formula	space group	theory	remark	highest-frequency Γ mode without LO–TO splitting [cm⁻¹]
MgCu2SnTe4	I-4, no. 82	PET-MAD-S 1.6 (machine-learned potential)	without LO-TO splitting	257